Computed values

| compound | symmetry | case | method | DOS near E_F (about ±0.2 eV) [states/eV per atom] |
|---|---|---|---|---|
| NbSiSe | P4/nmm | +1.6% (001) biaxial strain | SOGGA | 0.461 |